We ran HSE on CdHg3Zn3Te7 (R3m, no. 160) and found that its computed widest gap near the Fermi level is 0.727 eV and its computed gap between filled and empty levels is 0.727 eV.
We ran HSE06+D3 on a sheet of ZrS2I2 (C2/m, no. 12) (1 layer thick) and found that its cleavage energy is 0.1 J/m2.
We ran GGA-PBEsol on neutral H in an interstitial position in GaB4P5 (R3m, no. 160) (30-site supercell) (remark: doubtful: it relaxed to a cell whose proportions differ from the given one's by over 8%) and found that its density of states within about 0.4 eV of the Fermi level is 0.100 states/eV per atom.
When a Hg-on-Al substitution (site 2 of 2) in D022 VAl3 (site fraction 1/27) is calculated with PET-MAD-S 1.6 (machine-learned potential), the substitution energy is 1.5 eV.